Task: estimate the GFN1-xTB (tight binding) result for trigonal Sn2Si5Ge in P3m1.
Answer: transverse speed of sound in a polycrystal 2.709 km/s and elastic Debye temperature 309.9 K

Q: What does PBE give for an As substitutional on Te (AsTe) in a sheet of TiPtSe3Te (1 of 6 replaced) (remark: doubtful: it includes the strain energy of another functional's geometry)?
A: The substitution energy is 0.58 eV.

Task: estimate the PBE result for Zn8Se2Te3S3 in Pm.
Answer: electron effective mass 0.11 m_e

Q: What does WC give for a Zn substitutional on Al (ZnAl) in D03-ordered triiron aluminide (1 of 8 replaced) (remark: doubtful: the average over energy may be far from the value at the Fermi level itself, and can even change the other way)?
A: The density of states within about 0.4 eV of the Fermi level is 1.076 states/eV per atom and the spin polarisation near the Fermi level is -16.76 %.

Task: estimate the vdW-DF2 result for a neutral Al-site vacancy (VAl) (site 2 of 8) in rhombohedral Al8P7As in R3m (48-atom host supercell) (remark: doubtful: the moment doesn't fit the electron count, so bands are partly filled on this k-mesh).
Answer: net spin moment of the cell 1.25 μB and largest spin moment on one atom 0.587 μB

Q: What does PBE give for the (001) surface of Ti2NbN3 in I4/mmm (19.2 Å film)?
A: The work function is 3.18 eV.

Q: What does PBEsol give for the (010) face of monoclinic IrBi2 in P21/c (10.2 Å thick)?
A: The work function is 4.34 eV.

Task: estimate the PBE result for the (10-10) face of trigonal AgNiSn2 in P-3m1 (14.3 Å thick).
Answer: surface energy 0.79 J/m2